Calculated properties

HfIn3Ti12 (space group Imm2, #44), at 3 GPa by DFT (PBEsol) -> density of states within about 0.4 eV of the Fermi energy 1.183 states/eV per atom
Ni2In (space group Pnma) by GAM -> density of states within about 0.4 eV of the Fermi energy 0.775 states/eV per atom